Simulation summary

MoFe$_2$Pt$_5$ in Pbam by DFT (r2SCAN) -> ⟨V$_{Bader}$⟩(Mo) 12.8 Å3, ⟨V$_{Bader}$⟩(Fe) 9.9 Å3, ⟨V$_{Bader}$⟩(Pt) 16.9 Å3
Y$_2$MgZrO in P4/mmm by DFT (r2SCAN) -> ⟨V$_{Bader}$⟩(Y) 20.4 Å3, ⟨V$_{Bader}$⟩(Mg) 14.2 Å3, ⟨V$_{Bader}$⟩(Zr) 37.6 Å3, ⟨V$_{Bader}$⟩(O) 12.3 Å3
K$_2$GeSe$_3$ in P-1 by r2SCAN+rVV10 -> ⟨V$_{Bader}$⟩(K) 22.4 Å3, ⟨V$_{Bader}$⟩(Ge) 16.0 Å3, ⟨V$_{Bader}$⟩(Se) 41.2 Å3
Hf$_2$Co$_{12}$P$_7$ in P-6 by DFT (r2SCAN) -> ⟨V$_{Bader}$⟩(Hf) 12.3 Å3, ⟨V$_{Bader}$⟩(Co) 10.0 Å3, ⟨V$_{Bader}$⟩(P) 13.3 Å3
C$_{28}$H$_{30}$N$_4$O$_2$S$_2$ in P-1 by r2SCAN+rVV10 -> ⟨V$_{Bader}$⟩(C) 9.6 Å3, ⟨V$_{Bader}$⟩(H) 6.2 Å3, ⟨V$_{Bader}$⟩(O) 16.6 Å3, ⟨V$_{Bader}$⟩(N) 12.0 Å3, ⟨V$_{Bader}$⟩(S) 32.4 Å3
Nb$_2$VMo$_2$ in R-3m by DFT (r2SCAN) -> ⟨V$_{Bader}$⟩(Nb) 15.7 Å3, ⟨V$_{Bader}$⟩(V) 11.8 Å3, ⟨V$_{Bader}$⟩(Mo) 18.4 Å3
Pu$_3$BiH$_3$ in Pm-3n by DFT (r2SCAN) -> ⟨V$_{Bader}$⟩(Pu) 23.5 Å3, ⟨V$_{Bader}$⟩(Bi) 39.4 Å3, ⟨V$_{Bader}$⟩(H) 6.6 Å3
NaEu$_3$Ti$_4$O$_{12}$ in Pm by DFT (r2SCAN) -> ⟨V$_{Bader}$⟩(Na) 8.3 Å3, ⟨V$_{Bader}$⟩(Eu) 15.6 Å3, ⟨V$_{Bader}$⟩(Ti) 6.8 Å3, ⟨V$_{Bader}$⟩(O) 12.4 Å3